When trigonal BAl2PAs2 in P3m1 is calculated with PBEsol, the elastic constant C13 is 47.42 GPa, the elastic constant C33 is 204.1 GPa, the elastic constant C44 is 44.11 GPa, the Poisson's ratio (Hill average) is 0.257, the Vickers hardness (empirical estimate) is 7.757 GPa and the longitudinal speed of sound in a polycrystal is 6.626 km/s. When Cu3Au-type ZrIr3 is calculated with PBEsol, the elastic Debye temperature is 404.5 K.